crystal & space group & method & remark & total magnetic moment per atom [μ_B/atom] \\
\hline
Nb5Al3 & I4/mcm & r²SCAN & - & 0.00 \\
Bi2Mn2O7 & I-42d & r²SCAN & - & 0.00 \\
Mo2GaC MAX phase & P63/mmc & GGA-PBEsol & - & 0.00 \\
calcite-type gallium orthoborate & R-3c & r²SCAN+rVV10 & - & 0.00 \\
Sc3Sb2Se & P-3m1 & r²SCAN+rVV10 & - & 0.00 \\
Ba24Nb15TeO64 & R3m & r²SCAN & the magnetic order is undecided & 0.01 \\
KAg2Te2 & I4/mmm & r²SCAN+rVV10 & - & 0.00 \\
GdCuO3 & R-3c & r²SCAN+U & - & 0.00 \\
Mg2CdZn2S5 & I-4m2 & HSE & - & 0.00 \\
orthorhombic silicon(IV) sulfide & - & r²SCAN & - & 0.00 \\
Y3Se4 & I4/mmm & r²SCAN & - & 0.00 \\
ZrFe2Si2 & I4/mmm & r²SCAN & - & 0.00 \\
NbIrGe & Pnma & r²SCAN & - & 0.00 \\
Pd4Al3Ge & R3 & r²SCAN & - & 0.00 \\
Mg3Zn11 & Immm & r²SCAN & - & 0.00 \\
Fe4Co & I4/mmm & OFR2 & - & 2.32 \\
YGa15As12P4 & R3m & r²SCANh & - & 0.00 \\
barium metatantalate (BaTa2O6) & P-31m & r²SCAN0 & - & 0.00 \\
Sc3TaN4 & P63/mmc & r²SCAN+rVV10 & - & 0.00 \\
ErCoSi2 & Cmcm & r²SCAN & 4f moments left out & 0.00 \\
InGaN2 & Pmc21 & HSE & - & 0.00 \\
ZrTa3N6 & Pmc21 & r²SCAN & - & 0.00 \\
Ba24Sr7PbO32 & R3m & r²SCAN0 & - & 0.00 \\
Ga8As7N & F-43m & r²SCAN+rVV10 & - & 0.00 \\
SrSmAlO4 & I4mm & r²SCAN & 4f moments left out & 0.00 \\
beta1-Cu3Al & Fm-3m & r²SCAN & - & 0.00 \\
La2Rh4SnSb3 & P4mm & r²SCAN & the magnetic order is undecided & 0.07 \\
Zr15RhSi16 & C2 & r²SCAN & - & 0.00 \\
Zn2Sn3O8 & P63mc & r²SCAN & - & 0.00 \\
strontium orthogermanate (Sr2GeO4) & Pna21 & r²SCAN & - & 0.00 \\
Bi7TiSb24S48 & Cm & r²SCAN+rVV10 & the magnetic order is undecided & 0.01 \\
Ca2P6O17 & P21 & r²SCAN+rVV10 & - & 0.00 \\